AcFBrI, 2D form by r2SCAN+rVV10 (remark: doubtful) → ionization energy 7.01 eV